DFT results

We ran GGA-PBE on Sr3Zr2SnO9 (P4/mmm) and found that its lowest Γ-point phonon frequency excluding acoustic modes (imaginary reported as negative) is -40.54 cm-1.
When MnCoSe (F4̄3m) (same cell size and shape as MnCoTe) is calculated with SevenNet-l3i5 (machine-learned potential), the lowest Γ-point phonon frequency excluding acoustic modes (imaginary reported as negative) is 105.2 cm-1.
We ran SevenNet-l3i5 (machine-learned potential) on zinc germanium nitride (P3m1) (same cell size and shape as ZnSiN₂) and found that its lowest Γ-point phonon frequency excluding acoustic modes (imaginary reported as negative) is 103.3 cm-1.
We ran PET-MAD-S 1.6 (machine-learned potential) on GaHfAs₂F (P6̄m2) and found that its lowest Γ-point phonon frequency excluding acoustic modes (imaginary reported as negative) is -50.75 cm-1.
We ran MACE-MPA-0 (machine-learned potential) on SnSi₅ (Imm2) and found that its lowest Γ-point phonon frequency excluding acoustic modes (imaginary reported as negative) is 105.9 cm-1.
We ran MACE-MPA-0 (machine-learned potential) on Ni₄In₃Al₃ (P2/m) and found that its lowest Γ-point phonon frequency excluding acoustic modes (imaginary reported as negative) is 57.65 cm-1.
When Na₂HgO₂ (I4/mmm) (+3.6% [100]/[001] shear strain) is calculated with PET-OMat-S (machine-learned potential), the lowest Γ-point phonon frequency excluding acoustic modes (imaginary reported as negative) is 113.5 cm-1.
When GeSi₄C₅ (I4̄) is calculated with PET-MAD-S 1.6 (machine-learned potential), the lowest Γ-point phonon frequency excluding acoustic modes (imaginary reported as negative) is 278.6 cm-1.
When K₂TaNbO₆ (P4/mmm) ((110) in-plane biaxial strain of +1%, no out-of-plane cell relaxation) is calculated with PET-MAD-S 1.6 (machine-learned potential), the lowest Γ-point phonon frequency excluding acoustic modes (imaginary reported as negative) is -213.2 cm-1.
When a nanosheet of germanium carbide (uniaxial ε = +0.8% along the shortest lattice translation) is calculated with PBE+D3, the lowest Γ-point phonon frequency excluding acoustic modes (imaginary reported as negative) is 298.3 cm-1.
When GeSi₅ (P3m1) ((0001) in-plane biaxial strain of +2.25%, no out-of-plane cell relaxation) is calculated with Tersoff (force field), the lowest Γ-point phonon frequency excluding acoustic modes (imaginary reported as negative) is 114.2 cm-1.
We ran DFT-LDA on Pb2SSe (Amm2) and found that its lowest Γ-point phonon frequency excluding acoustic modes (imaginary reported as negative) is -39.87 cm-1.
We ran PET-MAD-S 1.6 (machine-learned potential) on PbGe3 (P63mc) and found that its lowest Γ-point phonon frequency excluding acoustic modes (imaginary reported as negative) is 29.26 cm-1.
We ran PET-OMat-S (machine-learned potential) on SiMoN₂ (P3m1) and found that its lowest Γ-point phonon frequency excluding acoustic modes (imaginary reported as negative) is 166.7 cm-1.
When rutile magnesium fluoride (biaxially strained by -1.2% in the (001) plane) is calculated with GGA-PBEsol, the lowest Γ-point phonon frequency excluding acoustic modes (imaginary reported as negative) is 73.86 cm-1, the mean clamped-ion dielectric constant is 2.046, the polarization-averaged long-wavelength refractive index is 1.430 and the birefringence Δn (ne − no) is 0.014. In the lab, unstrained MgF2 (P42/mnm) shows a refractive index of 1.39 (at 633 nm) and a size of the birefringence of 0.012 (single crystal, green light, optically positive). In the lab, unstrained MgF2 (rutile, P42/mnm) shows an electronic permittivity of 1.9.
When a nanosheet of zirconium disulfide (same cell size and shape as SnS₂) is calculated with CHGNet 0.3.0 (machine-learned potential), the lowest Γ-point phonon frequency excluding acoustic modes (imaginary reported as negative) is 176.6 cm-1.
We ran PBE+D3(BJ) on body-centered tetragonal zinc oxide and found that its lowest Γ-point phonon frequency excluding acoustic modes (imaginary reported as negative) is 36.93 cm-1.
When CaZn₃O₄ (R3m) is calculated with MACE-MPA-0 (machine-learned potential), the lowest Γ-point phonon frequency excluding acoustic modes (imaginary reported as negative) is 37.25 cm-1.
When ScInN2 (P4/mmm) is calculated with GGA-PBEsol, the lowest Γ-point phonon frequency excluding acoustic modes (imaginary reported as negative) is 151.3 cm-1.
When LaH₂F (P6/mmm) (uniaxial strain ∥ [112̄0]: -2%) is calculated with GGA-PBEsol, the lowest Γ-point phonon frequency excluding acoustic modes (imaginary reported as negative) is 47.24 cm-1 and the mean clamped-ion dielectric constant is 3.982.
We ran GGA-PBEsol on MgZn₄S₄Se (R3m) and found that its lowest Γ-point phonon frequency excluding acoustic modes (imaginary reported as negative) is 39.17 cm-1.
When SnSi₃S₈ (Pmmm) is calculated with MACE-MPA-0 (machine-learned potential), the lowest Γ-point phonon frequency excluding acoustic modes (imaginary reported as negative) is -264.7 cm-1.
We ran PBE+D3(BJ) on Sr₂BrI₃ (P3m1) and found that its lowest Γ-point phonon frequency excluding acoustic modes (imaginary reported as negative) is 19.76 cm-1, its mean clamped-ion dielectric constant is 3.461, its polarization-averaged long-wavelength refractive index is 1.860 and its birefringence Δn (ne − no) is -0.057.
When WSi2 (P6422) (on the lattice of CrSi2) is calculated with PET-OMat-S+D3(BJ) (machine-learned potential), the lowest Γ-point phonon frequency excluding acoustic modes (imaginary reported as negative) is 165.7 cm-1.
We ran BLYP on a nanosheet of germanium monosulfide and found that its lowest Γ-point phonon frequency excluding acoustic modes (imaginary reported as negative) is 84.96 cm-1.
When TiGaAl2Sb4 (P-4m2) is calculated with PET-OMat-S (machine-learned potential), the lowest Γ-point phonon frequency excluding acoustic modes (imaginary reported as negative) is 38.88 cm-1.
We ran MACE-MPA-0 (machine-learned potential) on BaPbZr₂O₆ (Amm2) and found that its lowest Γ-point phonon frequency excluding acoustic modes (imaginary reported as negative) is -37.13 cm-1.
When B1 sodium hydride (biaxially strained by +1% in the (001) plane) is calculated with PET-OMat-S (machine-learned potential), the lowest Γ-point phonon frequency excluding acoustic modes (imaginary reported as negative) is 444.6 cm-1.
We ran PET-OMat-S (machine-learned potential) on Li2CuO2 (Immm) and found that its lowest Γ-point phonon frequency excluding acoustic modes (imaginary reported as negative) is 230.6 cm-1.
We ran GGA-PBE on HgZnSe₂ (P3m1) and found that its lowest Γ-point phonon frequency excluding acoustic modes (imaginary reported as negative) is 31.47 cm-1.
When ScCu2AlO4 (P-3m1) is calculated with PBE+U+D3(BJ)-ATM, the lowest Γ-point phonon frequency excluding acoustic modes (imaginary reported as negative) is 51.24 cm-1.
When PbSnTi₂O₆ (P4/mmm) is calculated with GGA-PBEsol, the lowest Γ-point phonon frequency excluding acoustic modes (imaginary reported as negative) is -170.0 cm-1.